Simulation summary

an O vacancy near the interface of SiO<sub>2</sub> on the (0001) and (000-1) faces of 4H-SiC (3.1 Å into the amorphous SiO2 from interface 1, the Si face, (0001), of 4H-SiC against SiO2, total charge 0, reaction: Si-Si + a free H atom → Si• + H-Si, or a bridge of H) was studied in HISS + transition-state theory with a kT/h prefactor (remark: one path at one site in one model; the reactants have a lower arrangement; not checked against measurements), where its log10 of the zero-point-energy-corrected forward reaction frequency in Hz (s⁻¹) at 125 °C equals -2.7 and its log10 of the zero-point-energy-corrected forward reaction frequency in Hz (s⁻¹) at 400 °C equals 3.9.
Within harmonic transition-state theory on r2SCAN+rVV10//rev-vdW-DF2, the elementary step HCN* → CN* + H* on the Al/Cu-terminated θ-CuAl<sub>2</sub>(101) surface (remark: the same calculation in rev-vdW-DF2 missed its lab check on barriers; a much lower path may exist) is found to have a log10(k<sub>1</sub>/s⁻¹), forward step, T = 200 °C of 1.2, a log10(k<sub>1</sub>/s⁻¹), forward step, T = 300 °C of 3.6, a log10(k<sub>1</sub>/s⁻¹), forward step, T = 400 °C of 5.2, a log10 of the reverse rate constant in s⁻¹ at 300 °C, per site at unit coverages of 2.9 and a log10 γ at 300 °C, γ = reaction probability per gas-surface collision of -0.4.
Within ωB97M-V//r2SCAN+rVV10, the reaction Hf* + 4 F* + 2 Si(CH3)3(OCH3)(g) → Hf vacancy + HfF2(OCH3)2(g) + 2 SiF(CH3)3(g) at a top Hf atom (originally bonded to 6 F) on HfF<sub>4</sub> (-111) surface (1.78 nm² supercell) (remark: r2SCAN+rVV10 missed its lab check on which materials etch) is found to have an overall energy of reaction per atom etched of 2.67 eV.
interstitial Ni in H-free amorphous SiOC at 9% C (q = 0 e, averaged over the simulation cells) was studied in HSE06 on r2SCAN geometries (remark: not checked against measurements; the glass is a bond-switching model), where its ΔE‡ for 10 Å migration from the lowest-energy site equals 2.30 eV.